Simulation summary

1T-TiSe2, cobalt-for-titanium substitution (Co(Ti)), 1 in 9 by rVV10 => substitution energy 2.9 eV